r2SCAN run on amorphous Ta76Ba24 oxide (remark: a learned potential made the glass) finished: static dielectric constant ε0 = 18.861
r2SCAN run on amorphous La40O60, Ce(La) center, averaged over sites (remark: the same calculation in HSE06 failed its lab check; a learned potential made the glass) finished: (+/0) defect level above the top of the valence band = 2.34 eV, (0/-) defect level above the top of the valence band = 3.36 eV